First-principles data

three-step thermal ALD of Mo on the Mo(110) surface with sequential MoO₂Br₂, HI and H₂ exposures, doses: 10 Pa for 2 s then 100 Pa for 10 s then 100 Pa for 10 s, with 5 s purges by a mean-field microkinetic model on r2SCAN+rVV10//rev-vdW-DF2 (worse than guessing on published processes) (remark: this model missed its lab check; saturation is unsure, as dense layers rebuild the surface; no growth of Mo; that may be false, as this functional puts deposition too far uphill) → net Mo GPC at 200 °C 0.00 atoms/nm², net Mo GPC at 300 °C 0.00 atoms/nm²